Computed values

At the PBEsol + dilute-defect thermodynamics level, PtAl [P213, No. 198] (Pt excess of 0.2 at.%) (remark: the same calculation in r2SCAN missed its lab check on diffusion in compounds; a lower path may exist) shows an effective activation energy at 300 °C of diffusion by the divacancy, formation plus migration of 4.23 eV.
According to RPBE + dilute-defect thermodynamics, TiSi2 [Fddd, No. 70] (off-stoichiometric, +0.2 at.% Ti, cell setting with c > b > a) (remark: the same calculation in r2SCAN missed its lab check on diffusion in compounds; a lower path may exist) has an effective activation energy at 300 °C of diffusion by the divacancy, formation plus migration (along a) of 6.38 eV.
According to PBEsol + dilute-defect thermodynamics, ZrAl [Cmcm, No. 63] (Zr excess of 0.2 at.%) (remark: the same calculation in r2SCAN missed its lab check on diffusion in compounds; a lower path may exist) has an effective activation energy at 300 °C of diffusion by the divacancy, formation plus migration (along a) of 5.30 eV.